Computed values

Formula	Space group	Case	Theory	Remark	Result
CoSi2	Fm-3m, cubic	unsupported (100) film with a thickness of 0.71 nm, made, 5-atomic-layer slab, Si termination on both surfaces, ordered H overlayer adsorbed on the upper one at a coverage of 7.1 atoms/nm², 300 K, current ∥ [011]	r2SCAN	not checked against measurements	width-normalized ballistic conductance 6.70 G₀/nm; area-normalized ballistic conductance 0.733 ×10¹⁵ S/m²; ballistic conductance per unit area normalised by its bulk value 0.917; (σ/τ)/(σ/τ)_bulk at equal constant τ 0.834; ballistic conductance ratio G/G_clean (same crystallographic direction) 0.934
NH2O⁻ attack on a SiF3-OSiH3 cluster representing SiO2 with Si–O bond rupture in aqueous medium	-	microsolvated by 3 extra waters, 1 mol/L etchant, associative route	DLPNO-CCSD(T)/CBS//B3LYP-D4 plus ωB97M-V/SMD solvation	this method missed its lab check	ΔG (separated reactants → TS4, Si–O bond forms, T = 25 °C) -35.3 kJ/mol; free energy ΔG of the fourth reaction intermediate referenced to infinitely separated reactants (adduct, 25 °C) -63.2 kJ/mol; Gibbs energy of the fifth transition state relative to the separated reactants (Si-O breaks and H transfer, 25 °C) -16.6 kJ/mol; Gibbs free energy of the product complex relative to the separated reactants at 25 °C -60.4 kJ/mol
Mo(110) (clean surface)	-	surface Mo atom (bonded to 10 Mo, and to C of the adsorbate; level with the adsorbate-free surface's top heavy atom; one of 4 alike) beside reacted CF2 (split into CF (on Mo) and F (on Mo)), coverage = 0.89/nm2	RPBE ΔSCF on r2SCAN+rVV10 geometries	its lab check passed, but had no case like this; other products may be lower	Mo 3d5/2 core-level binding energy (CLBE, Fermi-level reference, aligned to one measured peak) 227.72 eV; XPS chemical shift of Mo 3d5/2 from the substrate component -0.18 eV
Sn(NMe2)4 adsorbed on bare W(110)	-	coverage 0.88 per nm², intact	r2SCAN+rVV10	at best metastable, as a reacted form is lower in r2SCAN+rVV10	slab deformation energy 0.48 eV; molecular deformation energy on adsorption 2.32 eV; interaction energy between the distorted adsorbate and distorted surface -6.50 eV; non-local van der Waals contribution to the adsorption energy -1.36 eV
WSi2	I4/mmm, tetragonal	unsupported (101) film with a thickness of 1.78 nm, made, 18-atomic-layer slab, both surfaces Si-terminated, unrelaxed spacing of 0.99 Å to the subsurface W layer, T = 300 K, transport along [1-1-1]	RPBE on rescaled r2SCAN geometries	not checked against measurements	Sharvin conductance per width G_Sh/W at a Fermi-level offset of -0.2 eV 8.93 G₀/nm; Sharvin conductance per width G_Sh/W at a Fermi-level offset of -0.1 eV 8.34 G₀/nm; Sharvin conductance per width G_Sh/W at a Fermi-level offset of +0.1 eV 6.37 G₀/nm; Sharvin conductance per width G_Sh/W at a Fermi-level offset of +0.2 eV 4.87 G₀/nm
gas-phase dissociative electron attachment e⁻ + BCl2(SMe) → BCl(SMe)⁻ + Cl	-	-	ωB97M-V//ωB97X-D3(BJ)	not checked against measurements	thermodynamic energy threshold E_thr at 0 K 3.99 eV
non-defect Hf-O bond near the interface of a-InGa3Zn2O8 covered by a-HfO2	-	3.0 Å into the amorphous HfO2 from interface 1, total charge 0, reaction: Hf-O + H2O → Hf-OH + H-O	r2SCAN	one path at one site in one model; a route with other bond changes is lower; may include a change elsewhere in the stack; the reactants have a lower arrangement; not checked against measurements	forward barrier height 1.09 eV
amorphous InGaZnO4 cooled from the melt at 3 K/ps	-	O atom (bonded to 1 In, 2 Ga and 1 Zn; 3.17 Å from the defect) at an O vacancy holding one H (charge -1; as H on metal; the missing O was bonded to 2 In and 1 Ga; nearest metals Ga at 1.5 Å, In at 1.8 Å, In at 2.3 Å, Zn at 3.1 Å and Zn at 3.2 Å)	LAK on r2SCAN geometries	such values missed their lab check; a learned potential made the glass; it may ionize in a larger cell; metals trap two of the electrons, and in HSE06 such forms are almost never as stable as charge +1	¹⁷O C_Q 1.61 MHz
AlI3 adsorbed on Cu(111)	-	-	optB88-vdW//rev-vdW-DF2	the same calculation in rev-vdW-DF2 missed its lab check	adsorption energy ΔE_ads (exothermic negative) -2.34 eV; ΔE_f (vs. Al(s), HI(g), H2(g)) -5.29 eV
CCHC_ads → CCC_ads + H_ads on aluminum-terminated Al3Ti(110)	-	-	r2SCAN+rVV10//rev-vdW-DF2	not checked against measurements	reaction energy with each species adsorbed separately -0.15 eV
freestanding ZrO2 membrane with (100) faces and 6 cation layers, derived from the antipolar orthorhombic Pbca polymorph	-	reference cell for hkl: 10.1 × 5.3 × 5.1 Å, adsorbate loading per face: 1 H2O per 27 Å²	LDA on r2SCAN+rVV10 geometries	not checked against measurements	ΔE vs. bulk m-phase (P21/c) and free H2O at 0 K 214.5 meV per cation; relative energy of the parent bulk polymorph, referenced to bulk monoclinic P21/c 26.4 meV per cation
an isolated pair of neutral Be and Pt atoms	-	lowest electronic state found, head-on collision, by centre-of-mass energy	scalar-relativistic MP2	not checked against measurements; lacks spin-orbit coupling, which matters here	closest-approach distance at 1 eV 1.383 angstrom; closest-approach distance at 3 eV 1.328 angstrom; closest-approach distance at 10 eV 1.202 angstrom; closest-approach distance at 30 eV 1.027 angstrom; closest-approach distance at 100 eV 0.797 angstrom
HfO2:V,N (Pbcn, V cation fraction 6.25%, N anion fraction 3.12%)	-	cell and ions relaxed to zero stress, single Hf30V2O62N2 SQS cell	LDA	not checked against measurements	min(a_pc, b_pc, c_pc) 4.865 angstrom; intermediate pseudocubic lattice parameter 5.110 angstrom; longest pseudocubic lattice constant 5.622 angstrom
amorphous In-Ga-Zn oxide (In:Ga:Zn = 1:3:2)	-	In atom (neighbours O at 2.05, 2.06 and 2.21 Å; H at 1.73 Å; nearest metal Ga at 3.05 Å; 1.73 Å from the defect) at interstitial H (charge -1; as H on metal; nearest metals In at 1.7 Å, Zn at 1.9 Å, Ga at 2.3 Å, Ga at 2.9 Å and In at 3.3 Å)	HSE06 ΔSCF on r2SCAN geometries	not checked against measurements; a learned potential made the glass; usually not the lowest form at this charge; without the cell's charged background, about 0.2 eV higher per unit of positive charge	In 3d XPS binding energy shift vs. the mean over In atoms in the defect-free film 0.24 eV
aqueous Si–N bond hydrolysis in the silicon nitride model cluster Si(NH2)3-N(SiH3)2 with assistance from H2PO4⁻	-	microsolvated by 3 extra waters, 1 mol/L etchant, associative route	ωB97M-V/SMD//B3LYP-D4	this method missed its lab check	reactant-complex free energy at 25 °C, referenced to the free reactants 24.0 kJ/mol; free energy of the Si–O bond-forming transition state TS1 relative to the isolated reactants at 25 °C 50.8 kJ/mol; free energy of intermediate 1 (adduct) at 25 °C with respect to the separated reactants 19.2 kJ/mol; ΔG(separated reactants → adduct Int2) at 25 °C 2.7 kJ/mol; Gibbs free energy of TS3 (H transfer) relative to the separated reactants at 25 °C 29.9 kJ/mol; free energy of adduct intermediate IM3 with respect to the isolated reactants at 25 °C 21.9 kJ/mol
monoclinic HfO2	P21/c, monoclinic	nickel-for-hafnium substitution, charge +1, spin 1/2, about C1 symmetry, nucleus: O with 1 Ni at 1.87 Å and 3 Hf at 2.18 to 2.31 Å, 3.82 Å from the atom with the most spin	r2SCAN on HSE06 geometries	a lower, rearranged state exists; the ground state is unsure; in a test radical the isotropic part was over 25% off the all-electron value	a_iso(¹⁷O) 5.48 MHz; b(¹⁷O) in A∥ = a + 2b 2.82 MHz
aqueous Ge–Si oxidation reaction between H2O2 and the GeH(OH)2–SiH3 molecular cluster model of SiGe	-	stepwise oxidative pathway, 1 M etchant, 3 added explicit waters	r2SCAN-D4/SMD//B3LYP-D4	this method missed its lab check	reactant-complex free energy at 25 °C, referenced to the free reactants 11.6 kJ/mol; Gibbs free energy of the first intermediate (bond intact) relative to the separated reactants at 25 °C 63.2 kJ/mol; Gibbs energy of the Ge–Si cleavage/H-transfer transition state TS2 at 25 °C relative to the reactants at infinite separation 71.3 kJ/mol; ΔG of IM2 relative to isolated reactants at 25 °C (bond broken, vacated site empty) 31.1 kJ/mol; Gibbs energy of the third intermediate relative to the separated reactants (with the bond broken and nothing in its place, 25 °C) 41.3 kJ/mol; Gibbs energy of the fourth transition state relative to the separated reactants (Si-O breaks and 3 H transfers, 25 °C) 55.7 kJ/mol
(1,5-cyclooctadiene)(ethylcyclopentadienyl)iridium adsorbed on α-cristobalite SiO2(101) with 4.9 single silanols per nm²	-	coverage 0.61 per nm², intact	r2SCAN+rVV10	-	slab deformation energy 0.17 eV; molecular deformation energy on adsorption 0.05 eV; interaction energy between the distorted adsorbate and distorted surface -1.24 eV; non-local van der Waals contribution to the adsorption energy -0.54 eV
HfZrO4	Pc, monoclinic	carbon–hydrogen defect pair (C_O–H_i), polar orthorhombic phase, alternating Hf/Zr (001) layers, charge state -1, O site coordinated by 2 Hf (2.12–2.24 Å) and 2 Zr (2.15–2.26 Å)	r2SCAN	-	Bader effective charge of an individual Hf atom at a distance of 2.1 Å from the defect center 2.55 e; Zr Bader charge (mean of 2 atoms, 2.2 Å from defect centre) 2.54 e; Bader effective charge of an individual O atom at a distance of 2.3 Å from the defect center -1.33 e; Bader effective charge of an individual O atom at a distance of 2.4 Å from the defect center -1.34 e; O Bader charge (mean of 2 atoms, 2.6 Å from defect centre) -1.33 e; Bader effective charge of an individual Hf atom at a distance of 2.8 Å from the defect center 2.60 e
CF3CHO adsorbate on Ir(111)	-	-	RPBE//rev-vdW-DF2	the same calculation in rev-vdW-DF2 missed its lab check	adsorption energy ΔE_ads (exothermic negative) -0.02 eV; formation energy (gas-phase reference states: H2O, CH4, HF, H2) 5.29 eV
AlN	P63mc, hexagonal	brittle cleavage along a (10-10) sheet of Ga solutes occupying Al lattice sites, B4 structure, planar density of gallium atoms 1.62/nm², equivalent to 1 in 4 primitive cells of the plane, zero net cell charge, atomic layers 1.79 Å apart at the cleavage plane, each half ending in Al and N	r2SCAN	-	rigid decohesion energy at an opening of 0.25 Å 0.574 J m-2; rigid decohesion energy at an opening of 0.45 Å 1.413 J m-2; rigid decohesion energy at an opening of 0.65 Å 2.279 J m-2; rigid decohesion energy at an opening of 0.9 Å 3.236 J m-2; rigid decohesion energy at an opening of 1.4 Å 4.559 J m-2; rigid decohesion energy at an opening of 2.2 Å 5.471 J m-2
distorted, bare (100) slab of cubic TaN	-	Si atom (bonded to 2 C and 2 N, and to N of the surface) of intact adsorbed SiMe2(NMe2)2, coverage = 0.65/nm2	r2SCAN ΔSCF on r2SCAN+rVV10 geometries	its lab check passed, but had no case like this; the thin slab distorts; the surface is metastable, as it has a lower form; partly dissociated, with a bond stretched by over 18%; the slab is probably too thin, so it may be 0.4 eV off	Si 2p3/2 core-level binding energy (CLBE, Fermi-level reference, aligned to one measured peak) 101.83 eV
diamond cubic Si	Fd-3m, cubic	boron–silicon defect pair (B_Si–Si_i), minimum-energy configuration at every charge state	DD-r2SCAN	-	charge-state +1 relaxation volume, Fermi level pinned to the valence band edge -3.4 Å3; relaxation volume (charge state +1, electron reservoir at the CBM) -6.1 Å3; strain derivative of the defect formation energy, dE_f/dε, for biaxial tension in the (001) plane, q = +1, E_F at the VBM 27 meV/%; minimum ∂E_form/∂ε over orientations, uniaxial tension along [110] with lateral relaxation, charge state +1, Fermi level at E_v 3 meV/%; formation energy change per unit tensile strain under [110] uniaxial stress, highest value over orientations, q = +1, E_F at the valence band maximum 22 meV/%
low-density amorphous SiO2 with a single Zn interstitial	-	E_F = (E_VBM + E_CBM)/2	r2SCAN	not checked against measurements; the glass is a bond-switching model; no lower charge was tried	energetically favoured charge state 0.00 e
the reaction OSiO* → SiO* + O* on Co/Si-terminated CoSi(100)	-	-	harmonic transition-state theory on optB88-vdW//rev-vdW-DF2	the same calculation in rev-vdW-DF2 missed its lab check on barriers	base-10 logarithm of the forward reaction rate constant in s⁻¹ at 200 °C 3.4; base-10 logarithm of the forward reaction rate constant in s⁻¹ at 300 °C 5.1; base-10 logarithm of the forward reaction rate constant in s⁻¹ at 400 °C 6.3; log10 of the reverse rate constant in s⁻¹ at 300 °C, per site at unit coverages 9.7
TiN	Fm-3m, cubic	Ti-site Co at the energy barrier top for 1/2[1-10] shear on (110)	r2SCAN	-	m_Co at the fault-plane nearest site 1.89 μB; m_Co away from the fault (bulk-like site) 2.02 μB
amorphous In-Zn oxide (In:Zn = 1:3)	-	In atom (neighbours O at 2.07, 2.14, 2.15, 2.18 and 2.28 Å; H at 2.30 Å; nearest metal Zn at 2.97 Å; 2.3 Å from the defect) at an O vacancy holding two H (charge +1; as two H on metals; the missing O was bonded to 1 In and 3 Zn; nearest metals Zn at 1.9 Å, Zn at 2.1 Å, Zn at 2.2 Å, In at 2.4 Å and Zn at 3.0 Å)	HSE06 on r2SCAN geometries	a learned potential made the glass; the structure isn't a minimum in HSE06; this method's Ga and In couplings were 30 to 70% too small in two measured radicals; the isotropic part lacks core polarization; this form is never the stable one in HSE06	isotropic ¹¹⁵In HFCC -32.9 MHz; smallest-magnitude principal value of the ¹¹⁵In hyperfine tensor -27.3 MHz; ¹¹⁵In HFCC (intermediate-magnitude principal component) -35.4 MHz; largest-magnitude eigenvalue of the In-115 hyperfine matrix -36.0 MHz
CH3NHC adsorbed on Ni(111)	-	-	rev-vdW-DF2	this method missed its lab check	ΔE_form with CH4, NH3 and H2 gases as the energy reference 1.59 eV
fluorinated α-Al2O3(0001) with 10.2 F/nm²	-	reaction Al* + 3 F* + 2 Si(CH3)3(OCH3)(g) → Al vacancy + AlF(OCH3)2(g) + 2 SiF(CH3)3(g) at a top Al atom (originally bonded to 3 F and 3 O), rebuilt surface geometry, in-plane cell area 1.37 nm²	rev-vdW-DF2//r2SCAN+rVV10	r2SCAN+rVV10 missed its lab check on which materials etch; the starting site has a lower form; the surface has many rebuilt forms, and lower ones may exist	ΔE_overall per atom removed 3.98 eV
gas-phase silylation reaction SiH(CH3)3 + Si2H6 → CH3SiH(CH3)SiH3 + SiH3CH3	-	-	transition-state theory with Eckart tunneling on ωB97M-V//ωB97X-D3(BJ)	not checked against measurements	log10 per-collision reaction probability (HPL, 100 °C) -54.4; log10 per-collision reaction probability (HPL, 200 °C) -44.2; log10 per-collision reaction probability (HPL, 300 °C) -37.4; log10 per-collision reaction probability (HPL, 400 °C) -32.7
CsCl-type ScIr	-	after r2SCAN structural relaxation	PBEsol + Boltzmann transport with a constant mean free path	the same calculation in r2SCAN missed its lab check	ordinary low-field Hall coefficient R_H at 295 K (negative for electrons) 2.14 ×10⁻¹⁰ m³/C
AlBr2I_ads → AlBr2_ads + I_ads on aluminum-terminated Al3Ta(110)	-	-	RPBE//rev-vdW-DF2	-	transition-state energy relative to the adsorbed reactant 0.28 eV; apparent activation energy relative to the gas-phase reactant -1.25 eV